Simulation summary

At the transition-state theory on ωB97M-V//r2SCAN+rVV10 (no better than guessing on published processes) level, the initial uptake of tricarbonyl(2,3-dimethylbutadiene)ruthenium with no inhibitor on Si(100)-(2×1), with one NH2 and one H on each dimer, and every NH2 on the same side of the row versus methylated amorphous SiO2 (a model of SiOCH), with 2.8 Si-CH3 and 1.4 OH per nm² (precursor partial pressure 10 Pa) (remark: r2SCAN+rVV10 missed its lab check on sticking probabilities; first steps on ideal surfaces, not a film's selectivity; one patch of a glass that a learned potential made; the limits are for a further step that takes 1 s or no time; the slab may have a lower form; this approach missed its lab check on selectivity; uptake on SiOCH may be too low) shows a lower limit of log10 of the uptake rate on nitrided Si over that on SiOCH (250 °C) of -3.0, a lower limit of log10 of the uptake rate on nitrided Si over that on SiOCH (350 °C) of -2.2, a upper limit of log10 of the uptake rate on nitrided Si over that on SiOCH (250 °C) of -1.4 and a upper limit of log10 of the uptake rate on nitrided Si over that on SiOCH (350 °C) of 0.6.